{"compound": "Tl3SbBr6", "space_group": "Fm-3m", "method": "r²SCAN", "atomic volume [Å³/atom]": 39.7}